## amorphous In-Zn-O with In:Zn = 1:2, O atom (neighbours Zn at 2.01 Å (which has 4 O), Zn at 2.01 Å (4 O), Zn at 2.04 Å (4 O), In at 2.21 Å (6 O)), pristine, quenched model 7, 1 eV broadening, energies calibrated against the measured ZnO peak
LAK with a full core hole on r²SCAN geometries results
remark: such values missed their lab check; a learned potential made the glass
onset of the O K-edge absorption (where the cross-section reaches 0.25 Mb): 532.02 eV
centroid of the O K-edge absorption (over 528 to 548 eV): 538.00 eV
peak energy of the O K-edge absorption (the only peak): 534.5 eV

## amorphous In-Ga-O with In:Ga = 1:5, O atom (neighbours Ga at 1.84 Å (which has 4 O), Ga at 1.88 Å (6 O), Ga at 1.98 Å (6 O)), quenched structure 3 without defects, reorganized into a lower-energy form, spectrum broadened by 1 eV, energy scale aligned using the measured ZnO peak
r²SCAN with half a core hole results
remark: such values missed their lab check; a learned potential made the glass
onset of the O K-edge absorption (where the cross-section reaches 0.25 Mb): 532.81 eV
centroid of the O K-edge absorption (over 528 to 548 eV): 539.80 eV
peak energy of the O K-edge absorption (1st of 3 peaks): 535.2 eV
peak energy of the O K-edge absorption (2nd of 3 peaks): 540.2 eV
peak energy of the O K-edge absorption (3rd of 3 peaks): 541.8 eV

## amorphous In-Ga-O with In:Ga = 3:1, hydroxyl's O at interstitial H (charge +1)
r²SCAN with a full core hole results
remark: such values missed their lab check; a learned potential made the glass; some sites aren't minima in HSE06; some sites include a lasting rearrangement of the glass
onset of the O K-edge absorption (where the cross-section reaches 0.25 Mb, with 1 eV broadening, calibrated to ZnO's measured peak, mean over 33 sites): 533.40 eV
onset of the O K-edge absorption (where the cross-section reaches 0.25 Mb, with 1 eV broadening, calibrated to ZnO's measured peak, lowest of 33 sites): 532.73 eV
onset of the O K-edge absorption (where the cross-section reaches 0.25 Mb, with 1 eV broadening, calibrated to ZnO's measured peak, highest of 33 sites): 534.31 eV
scatter (1σ) of the onset of the O K-edge absorption (over 33 sites): 0.38 eV
onset of the O K-edge absorption (where the cross-section reaches 0.25 Mb, with 1 eV broadening, calibrated to ZnO's measured peak, mean over the 9 sites where it's bonded to 2 In and 1 Ga): 533.63 eV
onset of the O K-edge absorption (where the cross-section reaches 0.25 Mb, with 1 eV broadening, calibrated to ZnO's measured peak, mean over the 17 sites where it's bonded to 3 In): 533.24 eV

## amorphous mixed oxide of indium, gallium and zinc in the atomic proportions 2:1:2, O atom (neighbours Ga at 1.89 Å (which has 5 O), Zn at 1.90 Å (4 O), Zn at 1.91 Å (5 O); 3.95 Å from the defect) at an O vacancy (charge 0; the missing O was bonded to 1 In and 3 Zn; nearest metals Zn at 1.5 Å, In at 1.9 Å, Zn at 2.3 Å, Zn at 2.5 Å and Zn at 3.7 Å), smeared by 1 eV, energy axis anchored to the peak position measured for ZnO
r²SCAN with half a core hole results
remark: such values missed their lab check; a learned potential made the glass
onset of the O K-edge absorption (where the cross-section reaches 0.25 Mb): 531.72 eV
centroid of the O K-edge absorption (over 528 to 548 eV): 539.19 eV
peak energy of the O K-edge absorption (1st of 5 peaks): 536.1 eV
peak energy of the O K-edge absorption (2nd of 5 peaks): 538.6 eV
peak energy of the O K-edge absorption (3rd of 5 peaks): 541.0 eV
peak energy of the O K-edge absorption (4th of 5 peaks): 542.7 eV

## amorphous mixed oxide of indium, gallium and zinc in the atomic proportions 2:3:1, O atom (neighbours Ga at 1.80 Å (which has 4 O), Ga at 1.86 Å (5 O)), pristine, quenched model 4, 1 eV broadening, energies calibrated against the measured ZnO peak
r²SCAN with a full core hole results
remark: such values missed their lab check; a learned potential made the glass
onset of the O K-edge absorption (where the cross-section reaches 0.25 Mb): 531.76 eV
centroid of the O K-edge absorption (over 528 to 548 eV): 538.56 eV
peak energy of the O K-edge absorption (1st of 4 peaks): 533.3 eV
peak energy of the O K-edge absorption (2nd of 4 peaks): 536.4 eV
peak energy of the O K-edge absorption (3rd of 4 peaks): 540.8 eV
peak energy of the O K-edge absorption (4th of 4 peaks): 545.6 eV

## amorphous In-Zn-O with In:Zn = 1:5, O atom (neighbours Zn at 2.02 Å (which has 5 O), Zn at 2.05 Å (5 O), In at 2.20 Å (6 O), In at 2.26 Å (5 O)), pristine, quenched model 2, 1 eV broadening, energies calibrated against the measured ZnO peak
r²SCAN with a full core hole results
remark: such values missed their lab check; a learned potential made the glass
onset of the O K-edge absorption (where the cross-section reaches 0.25 Mb): 531.40 eV
centroid of the O K-edge absorption (over 528 to 548 eV): 538.38 eV
peak energy of the O K-edge absorption (1st of 2 peaks): 534.3 eV
peak energy of the O K-edge absorption (2nd of 2 peaks): 538.9 eV

## a-InGaZnO4 model prepared by cooling at 270 K/ps, O atom (of a hydroxyl; neighbours Zn at 2.05 Å (which has 4 O), In at 2.22 Å (5 O), In at 2.25 Å (6 O); H at 0.966 Å; 0.97 Å from the defect) at interstitial H (charge +1; as a hydroxyl; nearest metals Zn at 2.5 Å, In at 2.8 Å, In at 2.8 Å, Ga at 3.0 Å and In at 3.1 Å), smeared by 1 eV, energy axis anchored to the peak position measured for ZnO
r²SCAN with half a core hole results
remark: such values missed their lab check; a learned potential made the glass
onset of the O K-edge absorption (where the cross-section reaches 0.25 Mb): 533.75 eV
centroid of the O K-edge absorption (over 528 to 548 eV): 540.07 eV
peak energy of the O K-edge absorption (1st of 2 peaks): 537.2 eV
peak energy of the O K-edge absorption (2nd of 2 peaks): 540.4 eV

## amorphous mixed oxide of indium, gallium and zinc in the atomic proportions 1:3:6, O atom (neighbours Ga at 1.80 Å (which has 4 O), Zn at 1.94 Å (4 O), Zn at 1.99 Å (4 O)), pristine, quenched model 7, 1 eV broadening, energies calibrated against the measured ZnO peak
r²SCAN with a full core hole results
remark: such values missed their lab check; a learned potential made the glass
onset of the O K-edge absorption (where the cross-section reaches 0.25 Mb): 532.16 eV
centroid of the O K-edge absorption (over 528 to 548 eV): 538.71 eV
peak energy of the O K-edge absorption (1st of 2 peaks): 537.4 eV
peak energy of the O K-edge absorption (2nd of 2 peaks): 546.2 eV

## amorphous Ga-Zn oxide (Ga:Zn = 5:1), O atom (neighbours Ga at 1.81 Å (which has 4 O), Zn at 1.96 Å (4 O), Zn at 2.13 Å (6 O)), defect-free, quenched sample 5, 1 eV broadening, energy scale calibrated to ZnO's measured peak
r²SCAN with a full core hole results
remark: such values missed their lab check; a learned potential made the glass
onset of the O K-edge absorption (where the cross-section reaches 0.25 Mb): 531.57 eV
centroid of the O K-edge absorption (over 528 to 548 eV): 538.13 eV
peak energy of the O K-edge absorption (1st of 4 peaks): 533.9 eV
peak energy of the O K-edge absorption (2nd of 4 peaks): 536.2 eV
peak energy of the O K-edge absorption (3rd of 4 peaks): 539.8 eV
peak energy of the O K-edge absorption (4th of 4 peaks): 546.1 eV

## amorphous Ga-Zn-O with Ga:Zn = 1:2, O atom (neighbours Ga at 1.85 Å (which has 4 O), Zn at 1.97 Å (3 O), Zn at 2.06 Å (3 O), Zn at 2.09 Å (5 O); 2.75 Å from the defect) at an O vacancy (charge 0; the missing O was bonded to 1 Ga and 2 Zn; nearest metals Ga at 1.5 Å, Zn at 1.6 Å, Zn at 2.0 Å, Ga at 3.1 Å and Zn at 3.6 Å), smeared by 1 eV, energy axis anchored to the peak position measured for ZnO
LAK with a full core hole on r²SCAN geometries results
remark: such values missed their lab check; a learned potential made the glass
onset of the O K-edge absorption (where the cross-section reaches 0.25 Mb): 531.90 eV
centroid of the O K-edge absorption (over 528 to 548 eV): 538.69 eV
peak energy of the O K-edge absorption (1st of 2 peaks): 537.0 eV
peak energy of the O K-edge absorption (2nd of 2 peaks): 541.9 eV

## amorphous In-Ga-O with In:Ga = 1:2, O atom (neighbours In at 2.08 Å (which has 5 O), In at 2.09 Å (5 O), In at 2.15 Å (5 O)), pristine, quenched model 3, 1 eV broadening, energies calibrated against the measured ZnO peak
LAK with a full core hole on r²SCAN geometries results
remark: such values missed their lab check; a learned potential made the glass
onset of the O K-edge absorption (where the cross-section reaches 0.25 Mb): 531.14 eV
centroid of the O K-edge absorption (over 528 to 548 eV): 538.27 eV
peak energy of the O K-edge absorption (1st of 4 peaks): 532.5 eV
peak energy of the O K-edge absorption (2nd of 4 peaks): 535.5 eV
peak energy of the O K-edge absorption (3rd of 4 peaks): 538.3 eV
peak energy of the O K-edge absorption (4th of 4 peaks): 543.5 eV

## amorphous mixed oxide of indium, gallium and zinc in the atomic proportions 1:3:2, O atom (neighbours Ga at 1.84 Å (which has 4 O), Ga at 1.88 Å (4 O), Ga at 1.98 Å (5 O), In at 2.53 Å (6 O); 2.4 Å from the defect) at an O vacancy (charge +2; the missing O was bonded to 1 In, 2 Ga and 1 Zn; nearest metals In at 2.1 Å, Zn at 2.3 Å, Ga at 2.4 Å, Ga at 2.4 Å and In at 2.8 Å), smeared by 1 eV, energy axis anchored to the peak position measured for ZnO
LAK with a full core hole on r²SCAN geometries results
remark: such values missed their lab check; a learned potential made the glass
onset of the O K-edge absorption (where the cross-section reaches 0.25 Mb): 533.11 eV
centroid of the O K-edge absorption (over 528 to 548 eV): 538.99 eV
peak energy of the O K-edge absorption (1st of 3 peaks): 535.0 eV
peak energy of the O K-edge absorption (2nd of 3 peaks): 538.1 eV
peak energy of the O K-edge absorption (3rd of 3 peaks): 542.7 eV

## amorphous In-Ga-Zn oxide (In:Ga:Zn = 1:1:4), O atom (neighbours Ga at 1.92 Å (which has 4 O), Zn at 1.96 Å (4 O), Zn at 2.03 Å (3 O), Zn at 2.15 Å (5 O); 2.89 Å from the defect) at an O vacancy (charge 0; the missing O was bonded to 1 Ga and 2 Zn; nearest metals Ga at 1.5 Å, Zn at 1.7 Å, Zn at 2.2 Å, Zn at 3.1 Å and Zn at 3.2 Å), 1 eV broadening, energy scale calibrated to ZnO's measured peak
r²SCAN with half a core hole results
remark: such values missed their lab check; a learned potential made the glass
onset of the O K-edge absorption (where the cross-section reaches 0.25 Mb): 531.83 eV
centroid of the O K-edge absorption (over 528 to 548 eV): 538.85 eV
peak energy of the O K-edge absorption (1st of 2 peaks): 535.5 eV
peak energy of the O K-edge absorption (2nd of 2 peaks): 537.1 eV

## amorphous mixed oxide of indium, gallium and zinc in the atomic proportions 10:1:1, O atom (neighbours Zn at 2.02 Å (which has 5 O), In at 2.12 Å (6 O), In at 2.12 Å (5 O), In at 2.33 Å (6 O)), pristine, quenched model 5, 1 eV broadening, energies calibrated against the measured ZnO peak
r²SCAN with half a core hole results
remark: such values missed their lab check; a learned potential made the glass
onset of the O K-edge absorption (where the cross-section reaches 0.25 Mb): 531.43 eV
centroid of the O K-edge absorption (over 528 to 548 eV): 538.52 eV
peak energy of the O K-edge absorption (1st of 2 peaks): 533.0 eV
peak energy of the O K-edge absorption (2nd of 2 peaks): 537.8 eV

## amorphous Ga-Zn oxide (Ga:Zn = 1:1), O atom (neighbours Ga at 1.83 Å (which has 4 O), Ga at 1.93 Å (4 O), Ga at 1.97 Å (4 O); 2.11 Å from the defect) at an O vacancy (charge +2; the missing O was bonded to 2 Ga and 1 Zn; nearest metals Ga at 1.8 Å, Zn at 2.5 Å, Ga at 2.6 Å, Ga at 2.7 Å and Ga at 3.4 Å), 1 eV broadening, energy scale calibrated to ZnO's measured peak
LAK with a full core hole on r²SCAN geometries results
remark: such values missed their lab check; a learned potential made the glass; includes a lasting rearrangement of the glass
onset of the O K-edge absorption (where the cross-section reaches 0.25 Mb): 532.91 eV
centroid of the O K-edge absorption (over 528 to 548 eV): 538.56 eV
peak energy of the O K-edge absorption (1st of 3 peaks): 534.4 eV
peak energy of the O K-edge absorption (2nd of 3 peaks): 537.9 eV
peak energy of the O K-edge absorption (3rd of 3 peaks): 544.4 eV

## amorphous In-Ga oxide (In:Ga = 2:1), O atom (of those within 4 Å) whose 1s level changes most at an O vacancy (charge +2)
r²SCAN with half a core hole results
remark: such values missed their lab check; a learned potential made the glass; some sites aren't minima in HSE06; some sites include a lasting rearrangement of the glass
onset of the O K-edge absorption (where the cross-section reaches 0.25 Mb, with 1 eV broadening, calibrated to ZnO's measured peak, mean over 35 sites): 531.61 eV
onset of the O K-edge absorption (where the cross-section reaches 0.25 Mb, with 1 eV broadening, calibrated to ZnO's measured peak, lowest of 35 sites): 530.58 eV
onset of the O K-edge absorption (where the cross-section reaches 0.25 Mb, with 1 eV broadening, calibrated to ZnO's measured peak, highest of 35 sites): 532.58 eV
scatter (1σ) of the onset of the O K-edge absorption (over 35 sites): 0.56 eV
onset of the O K-edge absorption (where the cross-section reaches 0.25 Mb, with 1 eV broadening, calibrated to ZnO's measured peak, mean over the 11 sites where it's bonded to 2 In and 1 Ga): 531.47 eV
onset of the O K-edge absorption (where the cross-section reaches 0.25 Mb, with 1 eV broadening, calibrated to ZnO's measured peak, mean over the 7 sites where it's bonded to 2 In and 2 Ga): 531.92 eV

## amorphous mixed oxide of indium, gallium and zinc in the atomic proportions 1:4:1, O atom (neighbours Ga at 1.89 Å (which has 4 O), Ga at 1.93 Å (4 O), Ga at 1.93 Å (4 O)), pristine, quenched model 1, 1 eV broadening, energies calibrated against the measured ZnO peak
r²SCAN with a full core hole results
remark: such values missed their lab check; a learned potential made the glass
onset of the O K-edge absorption (where the cross-section reaches 0.25 Mb): 533.01 eV
centroid of the O K-edge absorption (over 528 to 548 eV): 538.31 eV
peak energy of the O K-edge absorption (the only peak): 534.9 eV

## amorphous In-Zn oxide (In:Zn = 1:1), O atom (neighbours In at 2.15 Å (which has 6 O), In at 2.15 Å (5 O), Zn at 2.19 Å (4 O), In at 2.20 Å (5 O)), defect-free, quenched sample 6, 1 eV broadening, energy scale calibrated to ZnO's measured peak
LAK with a full core hole on r²SCAN geometries results
remark: such values missed their lab check; a learned potential made the glass
onset of the O K-edge absorption (where the cross-section reaches 0.25 Mb): 530.94 eV
centroid of the O K-edge absorption (over 528 to 548 eV): 538.08 eV
peak energy of the O K-edge absorption (1st of 2 peaks): 533.0 eV
peak energy of the O K-edge absorption (2nd of 2 peaks): 538.3 eV

## amorphous In-Ga-O with In:Ga = 1:1, O atom (neighbours Ga at 1.83 Å (which has 4 O), Ga at 2.01 Å (6 O), In at 2.11 Å (5 O)), pristine, quenched model 5, 1 eV broadening, energies calibrated against the measured ZnO peak
LAK with a full core hole on r²SCAN geometries results
remark: such values missed their lab check; a learned potential made the glass
onset of the O K-edge absorption (where the cross-section reaches 0.25 Mb): 531.78 eV
centroid of the O K-edge absorption (over 528 to 548 eV): 538.63 eV
peak energy of the O K-edge absorption (1st of 5 peaks): 533.3 eV
peak energy of the O K-edge absorption (2nd of 5 peaks): 535.4 eV
peak energy of the O K-edge absorption (3rd of 5 peaks): 537.6 eV
peak energy of the O K-edge absorption (4th of 5 peaks): 539.9 eV

## amorphous In-Zn-O with In:Zn = 2:1, O atom (neighbours Zn at 1.89 Å (which has 4 O), In at 2.12 Å (5 O), Zn at 2.13 Å (5 O), In at 2.32 Å (6 O)), pristine, quenched model 7, 1 eV broadening, energies calibrated against the measured ZnO peak
LAK with a full core hole on r²SCAN geometries results
remark: such values missed their lab check; a learned potential made the glass
onset of the O K-edge absorption (where the cross-section reaches 0.25 Mb): 531.63 eV
centroid of the O K-edge absorption (over 528 to 548 eV): 538.15 eV
peak energy of the O K-edge absorption (1st of 3 peaks): 533.6 eV
peak energy of the O K-edge absorption (2nd of 3 peaks): 536.3 eV
peak energy of the O K-edge absorption (3rd of 3 peaks): 546.1 eV

## amorphous In-Ga-Zn oxide (In:Ga:Zn = 3:1:1), O atom (neighbours Zn at 2.01 Å (which has 5 O), Zn at 2.07 Å (4 O), In at 2.11 Å (5 O), Zn at 2.13 Å (5 O)), defect-free, quenched sample 8, 1 eV broadening, energy scale calibrated to ZnO's measured peak
r²SCAN with half a core hole results
remark: such values missed their lab check; a learned potential made the glass
onset of the O K-edge absorption (where the cross-section reaches 0.25 Mb): 531.57 eV
centroid of the O K-edge absorption (over 528 to 548 eV): 538.74 eV
peak energy of the O K-edge absorption (1st of 4 peaks): 534.5 eV
peak energy of the O K-edge absorption (2nd of 4 peaks): 538.5 eV
peak energy of the O K-edge absorption (3rd of 4 peaks): 543.8 eV
peak energy of the O K-edge absorption (4th of 4 peaks): 546.2 eV

## amorphous In-Ga-Zn oxide (In:Ga:Zn = 2:1:3), O atom (neighbours Zn at 1.96 Å (which has 4 O), Zn at 1.98 Å (4 O), In at 2.08 Å (5 O), In at 2.51 Å (6 O)), defect-free, quenched sample 2, 1 eV broadening, energy scale calibrated to ZnO's measured peak
r²SCAN with a full core hole results
remark: such values missed their lab check; a learned potential made the glass
onset of the O K-edge absorption (where the cross-section reaches 0.25 Mb): 531.46 eV
centroid of the O K-edge absorption (over 528 to 548 eV): 538.32 eV
peak energy of the O K-edge absorption (1st of 3 peaks): 533.3 eV
peak energy of the O K-edge absorption (2nd of 3 peaks): 538.5 eV
peak energy of the O K-edge absorption (3rd of 3 peaks): 546.5 eV